We ran transition-state theory on HSE06-D3(BJ)//r2SCAN+rVV10 on HfCl4 adsorbed on a full inhibitor layer of 1,3-dimethylimidazol-2-ylidene (bound by IMe + H* → C5H9N2*; 0.7 per nm²) on amorphous SiO2 with 4.1 OH per 100 Å² of surface (1.45 nm² cell) (remark: not checked against measurements; one patch of a glass that a learned potential made; the slab has a lower form; with estimated vibrations) and found that its kB T² d ln k_des/dT for molecular desorption at 250 °C is 2.41 eV, its log10 of the molecular desorption rate constant in s⁻¹ at 150 °C is -10.8, its log10 of the molecular desorption rate constant in s⁻¹ at 250 °C is -5.3 and its log10 of the molecular desorption rate constant in s⁻¹ at 350 °C is -1.5.